formula; symmetry; system; method; remark; result
amorphous Al2O3 with 7.2 OH per nm²; -; "reaction O-H* + AlMe2(OiPr) → O-AlMe(OiPr)* + CH4 (AlMe2(OiPr) = isopropoxodimethylaluminium) at a full inhibitor layer of (dimethylamino)trimethylsilane (bound by SiMe3(NMe2) + H* → SiC3H9* + C2H7N; 2.7 per nm²), less one molecule per cell,, 1.11 nm² cell, gas at 10 Pa"; transition-state theory on r2SCAN+rVV10; "not checked against measurements; one patch of a glass that a learned potential made; the slab has a lower form; with estimated vibrations"; "log10 of the net rate per site in s⁻¹, ignoring competing reactions (150 °C) 4.4; log10 of the net rate per site in s⁻¹, ignoring competing reactions (250 °C) 4.3; log10 of the net rate per site in s⁻¹, ignoring competing reactions (350 °C) 4.3"
polar Pca2₁ phase of Hf0.5Zr0.5O2 with 3.12 cat.% Al and 3.12 cat.% Ta; -; unstressed, a single quasi-random Hf15Zr15AlTaO64 supercell, uniform P reversal in which polar and spacer layers trade places; DFT-LDA; "not checked against measurements; another path to the same state is lower"; switching barrier 117.2 meV per formula unit
isolated Cu adatom on Cu(111) with in-surface Zr at a concentration of 1/4 ML; -; -; transition-state theory on RPBE with r2SCAN+rVV10's prefactor; "not checked against measurements; the added element's arrangement is assumed; the prefactor is assumed, and may be tenfold off"; "rate per path of exchange with a surface atom (25 °C) 11000 s⁻¹; rate per path of exchange with a surface atom (100 °C) 620000 s⁻¹; rate per path of exchange with a surface atom (250 °C) 6.1e+07 s⁻¹; rate per path of exchange with a surface atom (400 °C) 7.7e+08 s⁻¹"
the Σ13 (320)[001] symmetric tilt grain boundary in fcc Ir; -; -; r2SCAN meta-GGA; not checked against measurements; work of separation 4.58 J/m²
ZnMe2 adsorbed on amorphous InGaZnO4 with 6.9 OH per nm²; -; adsorbed without dissociation, 0.86/nm²; r2SCAN+rVV10; "one small patch, and a learned potential made the glass; the surface is metastable, as it has a lower form"; "shortest bond from adsorbate Zn to surface O 2.12 Å; largest change in Zn-C bond length on adsorption 0.055 Å"
F atom elimination from SiF2(NH2) upon gas-phase electron capture to leave the SiF(NH2)⁻ anion; -; -; B2GP-PLYP-D3(BJ)//ωB97X-D3(BJ); not checked against measurements; thermochemical threshold energy at 0 K 4.88 eV
orthorhombic LaZn4; #63; crystal structure from r2SCAN, cell edges c, a, b in order of increasing length; PBEsol + Boltzmann transport with a constant mean free path; the same calculation in r2SCAN missed its lab check; "ordinary weak-field Hall coefficient at 295 K (negative if electron-like) (field along a) 1.61 ×10⁻¹⁰ m³/C; ordinary weak-field Hall coefficient at 295 K (negative if electron-like) (field along b) -1.08 ×10⁻¹⁰ m³/C; ordinary weak-field Hall coefficient at 295 K (negative if electron-like) (field along c) -3.83 ×10⁻¹⁰ m³/C; ordinary weak-field Hall coefficient at 295 K (negative if electron-like) (averaged over directions) -1.10 ×10⁻¹⁰ m³/C"
gas-phase reaction Al(CH3CH(CH3)O)I2 → Al(CH3)I2 + CH3CHO; -; -; PBE0-D3(BJ); not checked against measurements; "reaction enthalpy at 298 K 161.5 kJ/mol; reaction entropy at 298 K and 1 bar 191 J/(mol K)"
GaAs (space group F-43m) doped with Si to 1.4×10²¹ cm⁻³ (6.25% substitution of Ga); -; periodically repeated neutral dopants, lattice constants fixed at the undoped r2SCAN values, no SOC; HSE06 on r2SCAN geometries; not checked against measurements; "band velocity relative to the undoped band's (corrected for the array's band folding, at the Fermi surface) 1; spectral weight kept by the unfolded band (at the Fermi surface) 91 %; share of the band on Si (at the Fermi surface) 7.3 %; share of the band on the replaced atom before doping (at the Fermi surface) 3.9 %"
cubic ruthenium aluminide (RuAl); #221; Mn diffusion via vacancies, substituting for Ru, as a complex with a vacant Ru site; optB86b-vdW on r2SCAN geometries; "not checked against measurements; an upper bound; activation energies built on it missed their lab check"; "migration barrier (in all three dimensions) 2.20 eV; top of the highest hop in which the guest moves (above the lowest guest-vacancy pair) 2.16 eV"
amorphous HfO2, initial OH coverage 6.7 nm⁻², adsorbed HCl amount 6.7 nm⁻²; -; reaction HCl(g) → HCl(surface, split or whole), surface unit cell of 1.20 nm²; (RPA+rSE)@PBEsol//r2SCAN+rVV10; "not checked against measurements; a rebuilt layer, which a real surface needn't reach; one patch of a glass that a learned potential made; rSE may overbind here"; mean reaction energy (from zero up to this coverage) -0.97 eV
gaseous TiH3(SH); -; name: trihydrido(sulfanyl)titanium; B2GP-PLYP-D3(BJ)//ωB97X-D3(BJ); not checked against measurements; "vertical ionization energy 10.52 eV; adiabatic ionization energy (the cation is rearranged) 7.56 eV; vertical electron affinity 1.33 eV; adiabatic electron affinity 1.80 eV; anion vertical detachment energy 2.03 eV"
amorphous In-Zn oxide (In:Zn = 1:3); -; "In atom (bonded to 6 O; 3.95 Å from the defect) at an O vacancy holding two H (charge +2; as one H on metal and a hydroxyl; the missing O was bonded to 1 In and 3 Zn; nearest metals Zn at 2.0 Å, Zn at 2.3 Å, Zn at 2.4 Å, In at 2.4 Å and Zn at 3.2 Å)"; r2SCAN meta-GGA; "not checked against measurements; a learned potential made the glass; without the cell's charged background, about 0.2 eV higher per unit of positive charge; with the core hole its sign may differ"; "initial-state In 1s binding-energy shift (relative to its element's mean in the defect-free film) -0.12 eV; initial-state In 1s binding-energy shift (relative to the same atom without the defect) 0.07 eV"
Y-substituted GaN in the layered hexagonal phase, kept flat, with Y at 16.7% cation-site occupancy; -; on a wurtzite-phase (0001) template at +1% epitaxial strain, single quasirandom Ga40Y8N48 supercell; r2SCAN+rVV10; -; "volume per cation site 23.89 Å³; c/a ratio 1.511; mean in-plane stress (positive if tensile) -11.2 GPa"
gas-phase dissociative electron attachment e⁻ + Zr(NMe2)2(OH) → Zr(NMe2)(OH) + NMe2⁻; -; -; B2GP-PLYP-D3(BJ)//ωB97X-D3(BJ); "not checked against measurements; a ground state's spin is unsure"; thermochemical threshold energy at 0 K 3.63 eV
H interstitial near the Al2O3/4H-SiC(0001) interface; -; 1.2 Å into the amorphous Al2O3 from interface 1, the Si face, (0001), of 4H-SiC against Al2O3, bonded to 1 O at charge +1, bonded to 2 Al at charge -1; HSE06 hybrid DFT; "one site in one model; its depth differs with its charge"; "net spin moment (charge state -1) 0.00 μB; length of the H atom's shortest bond, to Al (charge state -1) 1.758 Å; intrinsic atomic orbital (IAO) charge of the H atom (charge state -1) -0.24 e"